Simulation summary

Zr3Zn4Se (space group I4/mcm, #140), indium dopant on a zinc site, site fraction 1/16 by PBEsol -> density of states within about 0.4 eV of the Fermi level 0.490 states/eV per atom
TaNb4CN4(110) surface (space group I4mm, #107), t_film = 6.6 Å by PBEsol -> work function 3.32 eV
ZrTiTa2N4 (space group Pmm2, #25), hafnium dopant on a titanium site, site fraction 1/4 by PBEsol -> substitution energy -0.10 eV
Cu2B2S3Se (space group C2), P substituting for S (site 2 of 2), 1 in 12 by PBEsol -> substitution energy 1.05 eV
Pt5PdZn4(110) surface (space group P4/mmm, #123), t_film = 7.9 Å by HISS -> calculated band gap 0.00 eV
ZnSe (space group Pmmn, #59) by HSE03 -> calculated smallest direct gap 2.123 eV [experiment: ZnSe (zincblende, F-43m): band gap = 2.82 eV (direct)]
NbV5Mo2 (space group I4/mmm, #139) by MVS -> density of states within about 0.4 eV of the Fermi level 1.290 states/eV per atom
MnFe2Ge (space group I4/mmm, #139) by PET-OMat-S (machine-learned potential) -> volume 11.5 Å³ per atom
Zr2PtGe(010) surface (space group P2_1/m, #11), t_film = 3.9 Å by LDA (remark: doubtful: it includes the strain energy of another functional's geometry) -> surface energy 2.13 J/m²
Fe3B4 (space group Immm, #71), carbon dopant on a boron site (9-fold site), site fraction 1/20 by r²SCAN+rVV10 -> density of states within about 0.4 eV of the Fermi level 0.443 states/eV per atom, spin polarisation near the Fermi level -31.75 %, net spin moment of the cell 26.33 μB, largest spin moment on one atom 2.129 μB
SrYCuSeTe2 (space group Cmcm, #63) by HSE06 -> onset of strong absorption (10 per μm) 2.933 eV, reflectance at 589 nm 26.93 %, refractive index at 589 nm 3.151, extinction coefficient at 589 nm 0.130, refractive index at 193 nm 2.165, extinction coefficient at 193 nm 1.889
TiRu5Si4(110) surface (space group P4/mmm, #123), t_film = 4.2 Å by HSE06 -> calculated band gap 0.00 eV
BaSnF6 (space group Fm-3m), (001) surface, 4.5 Å film by r2SCAN -> surface energy 0.28 J/m²
K2PdF6 (space group P-3m1, #164), neutral palladium self-interstitial, periodic cell with 27 atoms by r2SCAN -> calculated widest gap near the Fermi level 0.906 eV, calculated gap between filled and empty levels 0.672 eV
CuC2N3 (space group Cmcm, #63), ruthenium dopant on a copper site, site fraction 1/6 by r²SCAN+D3(BJ) -> net spin moment of the cell 3 μB, largest spin moment on one atom 2.354 μB
Mg2Au9Zn (space group P4/mmm, #123), mercury dopant on a gold site (site 1 of 4), site fraction 1/18 by r2SCAN -> lattice constant a 4.083 Å, lattice constant c 12.41 Å, mean distance from the doped site to its 12 nearest neighbours 2.906 Å, change in volume per atom 0.935 %
Cu11Al(10-10) surface (space group P-62m, #189), t_film = 11.4 Å by BEEF-vdW (remark: doubtful) -> density of states within about 0.2 eV of the Fermi level 0.353 states/eV per atom
Fe6Ga(0001) surface (space group R-3m, #166), t_film = 5.7 Å by PBEsol -> work function 4.05 eV
MgScPd4Ga2(10-10) surface (space group R-3m, #166), t_film = 5.1 Å by PBEsol -> density of states within about 0.2 eV of the Fermi level 0.476 states/eV per atom
KZnP (space group P6_3/mmc, #194) by PBEsol+D3(BJ) -> calculated smallest direct gap 1.215 eV
BaAuZnGa2 (space group I-4m2, #119) by PET-OMat-S (machine-learned potential) (remark: without LO-TO splitting) -> highest zone-center phonon frequency 152 cm⁻¹
Sc2ZrPd(110) surface (space group P4/mmm, #123), t_film = 9.3 Å by r²SCAN+SOC -> work function 3.47 eV
MgAu4Zn2Al (space group R-3m, #166) by r²SCAN+rVV10 -> density of states within about 0.4 eV of the Fermi level 0.242 states/eV per atom
NaLiNb2Se4 (space group P-3m1, #164), neutral niobium self-interstitial, 32-atom supercell, referenced to the pure elements by MS-PBEl (remark: doubtful: it includes the strain energy of another functional's geometry) -> formation energy 4.34 eV
IrPTe (space group Pmn2_1, #31) by PBEsol -> volume 19.0 Å³ per atom
Zr3W3Al2C4 (space group P-3m1, #164), manganese dopant on a tungsten site (6-fold site), site fraction 1/12 by PET-OMat-S (machine-learned potential) -> substitution energy 0.82 eV
GeO, two-dimensional crystal by HSE06 -> lattice constant a 2.960 Å, lattice constant b 4.537 Å, height between the outermost atoms 2.220 Å
YMn3Al4O12 (space group Im-3) by PBEsol (remark: not the ground state) -> formation energy -2.64 eV per atom
BaHfS3(10-10) surface (space group R-3c, #167), t_film = 6.1 Å by r2SCAN -> ionization potential 5.91 eV
AuBiAs (space group P213), (001) surface, 9.8 Å film by r²SCAN+rVV10 -> density of states within about 0.2 eV of the Fermi level 0.302 states/eV per atom
AuPS2 (space group Pm, #6) by HSEsol -> calculated smallest direct gap 1.632 eV
RbAu2AsS4 (space group I222, #23) by PBEsol (remark: doubtful) -> mean electron effective mass 1.58 electron masses